DFT results

formula	case	theory	remark	result
otherwise H-saturated Si(110) surface	band of the Si-C stretch of CH3 bonded to Si (one mode per cell) at the reacting site after the step Ga(CH3)3(g) → Ga(CH3)2* + CH3* (at two bonded surface atoms (bare Si and bare Si)), cell covering 1.3 square nanometres	rev-vdW-DF2	the product may have lower forms	harmonic wavenumber 660 cm-1
SiO₂ (amorphous, surface OH: 4.1 nm⁻²)	band of the Si-O stretch of OH bonded to Si (mixed with the bend of OH bonded to Si; the 3rd highest in wavenumber of 3 such; one mode per cell) at the reacting site after the step O-H* + O-Ru(C5H5)* → (O)2Ru* + CpH (earlier: RuCp2 binds at O-H and loses Cp as CpH), cell covering 1.5 square nanometres	r²SCAN+rVV10	such values missed their lab check in r2SCAN+rVV10; one small patch, and a learned potential made the glass; the product may have lower forms	harmonic wavenumber 888 cm-1
hydroxylated m-HfO₂(1̄11) surface (OH coverage: 2.3 nm⁻² terminal, 2.3 nm⁻² bridging)	band of the symmetric Mo-F stretch of F bonded to Mo (one mode per cell) at the reacting site before the step O-MoF5* + H2O → O-MoF4(OH)* + HF (earlier: MoF6 binds at O-H and loses F as HF), cell covering 1.3 square nanometres	rev-vdW-DF2	such values missed their lab check in r2SCAN+rVV10; other bonds also changed, which the equation doesn't show	harmonic wavenumber 672 cm-1
GaN	Mn_Ga-B_Ga pair, charge +2, Cs symmetry, local vibrational mode: the highest of 8 found about its light atoms	DFT-r2SCAN	-	harmonic wavenumber 926 cm-1; harmonic wavenumber (¹⁰B in place of ¹¹B at the defect's B) 957 cm-1
bare Ir(111)	band of the symmetric C-H stretch of CH3 bonded to C (the higher in wavenumber of 2 such; one mode per cell) at the reacting site before the step ZnEt* → Zn* + Et* (earlier: ZnEt2 dissociates at its bond to Et), 1.0 nm² cell	DFT-PBEsol	such values missed their lab check in r2SCAN+rVV10	harmonic wavenumber 2923 cm-1
Ge	Sb_Ge-Al_Ge pair, at the measured lattice, charge 0, C3v symmetry, local vibrational mode: the 2nd highest of 2, mainly a stretch of Sb-Al	DFT-r2SCAN	-	harmonic wavenumber 340 cm-1; harmonic wavenumber (64-site cell, one k-point) 331 cm-1
β-Si₃N₄(0001) with NH₂ and NH coverages of 6.0 and 6.0 nm⁻²	band of the Si-N stretch of NH2 bonded to Si (mixed with the motion of the slab's own bonds; 5 modes per cell) at the reacting site before the step Ru(dmbd)(CO)3 → Ru(dmbd)(CO)2* + CO (dmbd = 2,3-dimethylbutadiene), cell covering 1.5 square nanometres	rev-vdW-DF2	such values missed their lab check in r2SCAN+rVV10	harmonic wavenumber (intensity-weighted mean) 809 cm-1